{"formula": "cubic boron nitride", "case": "Cr substitutional on B (CrB), charge +1, spin 1, about Td symmetry, nucleus: B with 4 N at 1.55 to 1.57 Å, 4.44 Å from the atom with the most spin, mean of 12 alike", "xc": "r2SCAN on HSE06 geometries", "e²qQ/h for ¹¹B [MHz]": -0.17, "local spin population from Voronoi analysis [electrons]": 0.000}